| crystal | system | theory | remark | result |
|---|---|---|---|---|
| amorphous Ga-Zn-O with Ga:Zn = 2:1 | O atom (neighbours Ga at 1.84 Å (which has 4 O), Ga at 1.88 Å (3 O), Zn at 1.94 Å (4 O); 2.94 Å from the defect) at an O vacancy (charge 0; the missing O was bonded to 3 Ga; nearest metals Ga at 1.4 Å, Ga at 1.9 Å, Ga at 2.7 Å, Zn at 3.2 Å and Ga at 3.5 Å), broadened by 1 eV, energy scale aligned to the experimental peak of ZnO | r²SCAN with a full core hole | such values missed their lab check; a learned potential made the glass | onset of the O K-edge absorption (where the cross-section reaches 0.25 Mb) 532.41 eV; centroid of the O K-edge absorption (over 528 to 548 eV) 538.92 eV; peak energy of the O K-edge absorption (1st of 2 peaks) 537.5 eV; peak energy of the O K-edge absorption (2nd of 2 peaks) 545.3 eV |
| a-In–Ga–Zn–O with cation ratio In:Ga:Zn = 2:3:1 | O atom (neighbours Ga at 1.88 Å (which has 4 O), In at 2.13 Å (5 O), In at 2.17 Å (6 O); 2.78 Å from the defect) at an O vacancy (charge +2; the missing O was bonded to 2 In, 1 Ga and 1 Zn; nearest metals In at 2.0 Å, Zn at 2.0 Å, In at 2.4 Å, Ga at 2.6 Å and Ga at 3.6 Å), broadened by 1 eV, energy scale aligned to the experimental peak of ZnO | r²SCAN with half a core hole | such values missed their lab check; a learned potential made the glass | onset of the O K-edge absorption (where the cross-section reaches 0.25 Mb) 531.07 eV; centroid of the O K-edge absorption (over 528 to 548 eV) 538.55 eV; peak energy of the O K-edge absorption (1st of 4 peaks) 533.0 eV; peak energy of the O K-edge absorption (2nd of 4 peaks) 534.9 eV; peak energy of the O K-edge absorption (3rd of 4 peaks) 537.7 eV; peak energy of the O K-edge absorption (4th of 4 peaks) 539.6 eV |